Calculated properties

Calculations on a Zn atom (neighbours O at 1.93, 2.02 and 2.06 Å; H at 1.82 Å; nearest metal Ga at 3.10 Å; 1.82 Å from the defect) at an O vacancy holding one H (charge +1; as H on metal; the missing O was bonded to 1 In, 1 Ga and 1 Zn; nearest metals Zn at 1.9 Å, In at 2.1 Å, Ga at 2.7 Å, Zn at 3.4 Å and Zn at 3.4 Å) in amorphous InGaZnO4 of low density (5.53 g/cm³) with LAK on r2SCAN geometries (remark: such values missed their lab check; a learned potential made the glass; includes a lasting rearrangement of the glass) yield a quadrupole coupling C_Q of ⁶⁷Zn of -20.7 MHz and a field-gradient asymmetry η of 0.43.
Calculations on tricarbonyl(trimethylenemethane)ruthenium adsorbed on a full inhibitor layer of bis(dimethylamino)dimethylsilane (bound by SiMe2(NMe2)2 + H* → SiC4H12N* + C2H7N; 2.0 per nm²), less one molecule per cell, on β-Si<sub>3</sub>N<sub>4</sub>(0001) with surface group densities of 6.0 nm⁻² (OH) and 6.0 nm⁻² (NH) (supercell area of 1.50 nm²) with HSE06-D3(BJ)//r2SCAN+rVV10 (remark: not checked against measurements; the slab has a lower form) yield a molecular adsorption energy (negative if bound) of -0.80 eV.
With r2SCAN + transition-state theory, we obtain for vacant O site in amorphous In–Ga–Zn oxide (In:Ga:Zn = 3:2:1) (174-atom model no. 1) (remark: a learned potential made the glass; not checked against measurements) a log10 of the defect's diffusivity in cm²/s (charge +2, at 100 °C) of -16.9, a log10 of the defect's diffusivity in cm²/s (charge +2, at 200 °C) of -13.6, a log10 of the defect's diffusivity in cm²/s (charge +2, at 300 °C) of -11.5 and a log10 of the defect's diffusivity in cm²/s (charge +2, at 400 °C) of -10.0.
Calculations on MoH2Cp2 adsorbed on Mo(321) with r2SCAN+rVV10//rev-vdW-DF2 (remark: the same calculation in rev-vdW-DF2 missed its lab check) yield an adsorption energy (negative if bound) of -5.07 eV and a formation energy (against Mo(s), CH4(g) and H2(g)) of 8.11 eV.